Computed values

## gas-phase reaction Si(CH3)3(OCH3) + SiH(NH2)3 → SiH(CH3)3 + Si(NH2)3(OCH3), second reactant: a molecular model of a hydride on nitride; surface modeled: silicon nitride
ωB97X-D3(BJ) results
length of the new silicon–hydrogen bond in the first reaction product: 1.49 Å
MBO of the newly formed Si–H bond in product 1: 0.94
first product's Hirshfeld charge on silicon: 0.36 e
length of the newly formed Si–O bond in the second product: 1.65 Å
second-product Mayer bond order for the newly created Si–O bond: 1.14
Hirshfeld charge at the Si center of the second product: 0.49 e

## gas-phase dissociative ionization e⁻ + 2-C4F6 → CF3CCCF2 + F⁺ + 2 e⁻, parent molecule: hexafluoro-2-butyne
r2SCAN-D4//ωB97X-D3(BJ) results
thermochemical reaction threshold ΔE(0 K): 22.15 eV